{"formula": "P", "sg": "Cmce", "case": "+2.4% biaxial strain in the (010) plane", "xc": "optB86b-vdW", "density of states within about 0.2 eV of the Fermi level [states/eV per atom]": 0.019, "energy relative to the unstrained cell [meV/atom]": 10.13, "mean in-plane stress, positive in tension [GPa]": 3.433}